Simulation summary

At the r2SCAN level, LaYAl3 (#63) shows an ε′(633 nm) of 1.9 and an ε_2 at 633 nm of 14.
At the r²SCAN+U level, Eu3MnO6 (R-3) shows a volume of 14 Å³ per atom.
According to r2SCAN, Th2NpN5 (C2/c) has an average QTAIM atomic volume of Th of 19.0 Å3, an average QTAIM atomic volume of Np of 14.6 Å3 and an average QTAIM atomic volume of N of 14.2 Å3.
According to r2SCAN, CaPdZn (C2/m) has a perceptual lightness L* of 85, a CIELAB a* of -1, a b* of 10 and a C* value in CIELAB color space of 10.
According to r2SCAN, BiTiTeO6 (#163) has a Te 5s orbital occupancy per atom of 1.1, an occupied Te 5s band center relative to the valence band maximum of -9.77 eV, a Te 5p orbital occupancy per atom of 1.4, an occupied Te 5p band center relative to the valence band maximum of -7.44 eV, an O 2p orbital occupancy per atom of 4.9 and an occupied O 2p band center relative to the valence band maximum of -4.76 eV.
At the r²SCAN+rVV10 level, K3La2PmTe6 (C2/m) (remark: 4f levels left out) shows a calculated bandgap of 1.8 eV.
At the r2SCAN level, Sr2Zn2In3 (#63) shows an ε″ (interband, 0.5 eV) of 76, an ε″ (interband, 0.75 eV) of 38, an ε″ (interband, 1 eV) of 23, an ε″ (interband, 1.25 eV) of 24, an ε″ (interband, 1.5 eV) of 21 and an ε″ (interband, 2 eV) of 22.
According to r2SCAN, ScHfGa6 (P4/mmm) has an ε″ (interband, 3 eV) of 17 and an ε″ (interband, 5 eV) of 12.
According to r2SCAN, Sc6InGa2 (#71) has an ε″ (interband, 0.5 eV) of 35, an ε″ (interband, 0.75 eV) of 39, an ε″ (interband, 1 eV) of 41, an ε″ (interband, 1.25 eV) of 38, an ε″ (interband, 1.5 eV) of 26 and an ε″ (interband, 2 eV) of 15.
At the r²SCAN+rVV10 level, Li(NH3)I (#36) shows an absolute value of the nuclear quadrupole coupling constant of nitrogen of 3.59 MHz, a position of the highest-frequency peak in the nitrogen NQR spectrum of 2.71 MHz, a V_zz(I) of -4.11 ×10²¹ V/m², a η of the EFG at I of 0.46, an absolute value of the nuclear quadrupole coupling constant of iodine of 68.4 MHz and a position of the highest-frequency peak in the iodine NQR spectrum of 19.7 MHz.
According to r²SCAN+rVV10, C7H6ClNO4S (#2) has a C11 of 36.8 GPa, a C12 of 16.1 GPa, a C13 of 11.8 GPa, a C22 of 27.3 GPa, a C23 of 13.1 GPa and a C33 of 19.4 GPa.
According to r2SCAN, KAgGeF6 (#149) has an average K Bader charge of 0.93 e, an average Ag Bader charge of 0.80 e, an average Ge Bader charge of 2.79 e and an average F Bader charge of -0.75 e.